Simulation summary

HSE06 gives lanthanum monoantimonide (P4/mmm, No. 123) a N(E) within ~0.2 eV of E$_{F}$ of 0.455 states/eV per atom and an avg. Fermi velocity v$_{F}$ of 4.366 10⁵ m/s.

r²SCAN predicts that Zr$_{6}$FeSb$_{2}$ (P-62m, No. 189) has a N(E) within ~0.2 eV of E$_{F}$ of 0.952 states/eV per atom, a Hill-averaged shear modulus G$_{H}$ of 65.19 GPa, an isotropic Young's modulus in the Voigt–Reuss–Hill (VRH) scheme of 165.7 GPa, a C$_{11}$ of 205.5 GPa, a C$_{12}$ of 91.94 GPa and a C$_{13}$ of 76.32 GPa.

OFR2 predicts that IrRu7 (Fm-3m) has a N(E) within ~0.2 eV of E$_{F}$ of 0.980 states/eV per atom.

PBEsol+U predicts that USn$_{3}$ (Pm-3m, No. 221) (remark: not the ground state) has a N(E) within ~0.2 eV of E$_{F}$ of 1.912 states/eV per atom and an avg. Fermi velocity v$_{F}$ of 1.888 10⁵ m/s.

rVV10 gives TiBrI$_{2}$ (Ama2, No. 40) (+3% uniaxial strain along [010]) (remark: doubtful: the k-mesh, or the interpolation on it, may be too coarse) a N(E) within ~0.2 eV of E$_{F}$ of 0.960 states/eV per atom, a spin polarisation near the Fermi level of 52.18 % and a maximum local spin moment of 0.149 μB.

HSE06 gives SrLi$_{4}$Ge$_{3}$ (P4/mmm, No. 123) a N(E) within ~0.2 eV of E$_{F}$ of 0.372 states/eV per atom.

vdW-DF-C09 predicts that Ni3In2Te2 (C2/m) (+1.5% biaxial strain in the (100) plane, other dimensions held) has a N(E) within ~0.2 eV of E$_{F}$ of 0.522 states/eV per atom, a strain energy of 5.585 meV per atom and an average in-plane stress (σ$_{xx}$ + σ$_{yy}$)/2 (tensile > 0) of 2.816 GPa.

TASK predicts that Hf$_{3}$Te$_{2}$ (I4/mmm, No. 139) (-1.2% biaxial strain in the (001) plane) has a N(E) within ~0.2 eV of E$_{F}$ of 0.302 states/eV per atom.

r2SCAN+SOC predicts that Sc$_{2}$FeGa$_{4}$Sn$_{2}$ (I4/mmm, No. 139) (+0.75% biaxial strain in the (001) plane) (remark: doubtful) has a N(E) within ~0.2 eV of E$_{F}$ of 0.249 states/eV per atom.

PBEsol gives Mo$_{6}$SnPb (Pm-3, No. 200) a N(E) within ~0.2 eV of E$_{F}$ of 0.595 states/eV per atom.

HISS predicts that MnFeRhGe (F-43m, No. 216) (remark: doubtful: the run may have ended in a false, metastable or unconverged electronic or spin state) has a N(E) within ~0.2 eV of E$_{F}$ of 0.741 states/eV per atom, a spin polarisation near the Fermi level of -57.02 % and a maximum local spin moment of 4.107 μB.

vdW-DF3-opt1 gives Ti2ReGa2 (P4/mbm) a N(E) within ~0.2 eV of E$_{F}$ of 0.401 states/eV per atom.

LDA predicts that HfZrIr2Co2In2 (P-4m2) (-2.4% biaxial strain in the (001) plane, other dimensions held) has a N(E) within ~0.2 eV of E$_{F}$ of 0.620 states/eV per atom, a spin polarisation near the Fermi level of -0.16 %, a maximum local spin moment of 0.612 μB, a MCA energy (positive for easy-axis anisotropy) of -0.031 meV per atom, a K$_{u}$ of -0.340 MJ/m³ and a m$_{L}$ (most magnetic element) of 0.017 μB.

HISS predicts that IrCo$_{5}$Ag$_{2}$ (Amm2, No. 38) (+1% uniaxial strain along [001]) has a N(E) within ~0.2 eV of E$_{F}$ of 0.308 states/eV per atom, a spin polarisation near the Fermi level of -38.84 % and a maximum local spin moment of 2.100 μB.

PBEsol predicts that ScHfCoNi (F-43m, No. 216) (+3.38% shear strain between [001] and [110]) has a N(E) within ~0.2 eV of E$_{F}$ of 0.847 states/eV per atom, an avg. Fermi velocity v$_{F}$ of 4.102 10⁵ m/s, a strain energy of 2.957 meV per atom and a shearing stress of 1.881 GPa.

WC gives Zr$_{5}$Zn$_{4}$Al (P4/mmm, No. 123) (remark: doubtful: it relaxed to a cell whose proportions differ from the given one's by over 8%) a N(E) within ~0.2 eV of E$_{F}$ of 0.683 states/eV per atom.